Task: estimate the r2SCAN result for Zr4CrN5 (I4/m).
Answer: ΔHf -1.7 eV/atom